| formula | system | theory | remark | ⁹¹Zr dipolar hyperfine term T (A∥ = a_iso + 2T) [MHz] |
|---|---|---|---|---|
| baddeleyite (O2Zr) | H–Nb defect pair (H_i–Nb_Zr), charge +1, spin 1/2, about C1 symmetry, nucleus: Zr with 7 O at 2.05 to 2.26 Å, 3.54 Å from the atom with the most spin | PBEsol on HSE06 geometries | hardly checked against measurements for such a metal; the isotropic part lacks core polarization | -0.39 |